Simulation summary

r2SCAN meta-GGA gives a V$_{\mathrm{Se}}^{×}$ center (3-fold site) in Cr$_4$GeSe$_8$ (space group F$\bar{4}$3m) (26-atom simulation cell) a DOS within ~0.4 eV of E$_F$ of 0.179 states/eV per atom, a spin polarisation of the electronic states near the Fermi level of 40.02 %, a net μ$_{spin}$ per cell of 24.31 μB and a highest spin moment of any atom of 3.247 μB. DFT (PBEsol) gives a Mn$_{\mathrm{Ni}}$ center in NiPd$_2$Co (space group Cmmm) (substitution level 1/8) a DOS within ~0.4 eV of E$_F$ of 1.314 states/eV per atom, a spin polarisation of the electronic states near the Fermi level of -62.72 %, a net μ$_{spin}$ per cell of 29.19 μB and a highest spin moment of any atom of 3.561 μB. DFT-LDA gives Mn3Cu4Ge2 (space group P-62m) a DOS within ~0.4 eV of E$_F$ of 0.649 states/eV per atom, a spin polarisation of the electronic states near the Fermi level of -35.91 % and a highest spin moment of any atom of 2.884 μB. HSE06 hybrid DFT gives Al$_4$CuCo$_2$Ru (space group P4/mmm) a DOS within ~0.4 eV of E$_F$ of 0.206 states/eV per atom. r2SCAN+SOC predicts that K substituting for Ba in BaMgAu2Al2 (space group P-3m1) (1 in 9) has a DOS within ~0.4 eV of E$_F$ of 0.384 states/eV per atom. DFT-LDA gives an Ag$_{\mathrm{i}}^{×}$ center in SnCuAg$_2$Se$_4$ (space group I$\bar{4}$) (32-atom simulation cell) a DOS within ~0.4 eV of E$_F$ of 0.471 states/eV per atom. SCAN+rVV10 predicts that O substituting for N in LaNiSiN (space group P4/nmm) (1 in 8) has a DOS within ~0.4 eV of E$_F$ of 0.436 states/eV per atom. HSE06 hybrid DFT predicts that CaSrN$_4$ (space group C2) has a DOS within ~0.4 eV of E$_F$ of 0.349 states/eV per atom. DFT (PBEsol) gives a V$_{\mathrm{Bi}}^{×}$ center in BiInSc$_4$N$_2$ (space group P$\bar{6}$m2) (32-atom simulation cell) a DOS within ~0.4 eV of E$_F$ of 0.532 states/eV per atom. r2SCAN meta-GGA predicts that AuPdPt$_2$Ba$_6$ (space group R3) has a DOS within ~0.4 eV of E$_F$ of 0.602 states/eV per atom. r2SCAN+rVV10 gives Sn$_3$Ta$_2$Se$_{10}$ (space group P$\bar{1}$) a DOS within ~0.4 eV of E$_F$ of 0.229 states/eV per atom. DFT-LDA gives a Ge$_{\mathrm{Pb}}$ center in Pb$_2$Ti$_6$O (space group P$\bar{3}$m1) (substitution level 1/6) a DOS within ~0.4 eV of E$_F$ of 1.021 states/eV per atom.